DFT results

With r2SCAN meta-GGA, we obtain for a neutral V_{Si} center (5-fold site) in tetragonal SnPt₄Ca₂Si₃ (P4̄m2, tetragonal) (30-atom supercell, referenced to the pure elements) a formation energy of 2.20 eV. Calculations on the (110) surface of cubic InAgLaMg (F4̄3m, cubic) (thickness t = 10.3 Å) with HSE03+SOC yield a theoretical band gap of 0.00 eV. With r²SCAN+SOC, we obtain for the (112̄0) surface of rhombohedral AlInAg₆ (R3̄, rhombohedral) (thickness t = 11.5 Å) a surface energy of 0.83 J/m2. With r²SCAN+SOC, we obtain for a Bi_{Te} center (site 6 of 6) in monoclinic Zn₃HgBe₂Te₆ (Cm, monoclinic) (1 of 18 replaced) a theoretical widest gap near the Fermi level of 0.914 eV and a theoretical gap between filled and empty levels of 0.000 eV. With r2SCAN meta-GGA, we obtain for a neutral V_{Pd} center in cubic AgPdSc₂ (Fm3̄m, cubic) (32-atom supercell) a density of states within about 0.4 eV of the Fermi level of 0.767 states/eV per atom. Calculations on RhSbS (P213) with r2SCAN meta-GGA yield a volume of 18.6 Å³/atom. With GGA-PBEsol, we obtain for a Ni_{Co} center (next to 4 Sc and 4 Zr) in trigonal Co₃ZrSc₂ (P3̄m1, trigonal) (1 of 18 replaced) a spin polarisation near the Fermi level of 9.55 %. With GGA-PBEsol, we obtain for SrNiCuSi (P-6m2) (remark: without LO-TO splitting) a highest zone-center phonon of 357 cm-1.